Formula & Symmetry & Case & Functional & Remark & Result \\
\hline
wurtzite GaN & P63mc & O on N's site next to interstitial H, in its lowest form at each charge & DD-r2SCAN & not checked against measurements & lowest principal elastic dipole moment at charge 0 (positive sign: defect expands the lattice) 2.5 eV; middle principal value of the elastic dipole tensor Pij at q = 0 (positive = expands the crystal) 5.0 eV; P1 in the 0 charge state (elastic dipole principal values ordered P1 ≥ P2 ≥ P3, positive for dilatation of the crystal) 6.6 eV \\
MgO & Fm-3m & B on Mg's site & HSE & this method missed its lab check on levels & ZPL for capture of a valence-band hole (initial charge state 0) 5.71 eV; reorganization energy for hole capture by the q = 0 defect 1.93 eV; mean phonon energy ħω for hole capture at q = 0 84 meV; lower limit of the Huang-Rhys parameter for hole capture at q = 0 22.9; classical barrier ΔEb for non-radiative hole capture in the 0 charge state 1.84 eV; emission peak energy for radiative hole capture in charge state 0 3.77 eV \\
gas-phase dissociative ionization e⁻ + SeH(NEtMe) → Se(NEtMe)⁺ + H + 2 e⁻ & - & - & ωB97M-V//ωB97X-D3(BJ) & not checked against measurements & thermochemical threshold at 0 K 10.34 eV \\
CNH2* dissociation to NH2* + C* over the Si-terminated C54-TiSi2(111) slab & - & - & harmonic transition-state theory on RPBE//rev-vdW-DF2 & the surface itself rearranges & log10(k_rev/s⁻¹) at 300 °C, per site at unit coverages 0.3 \\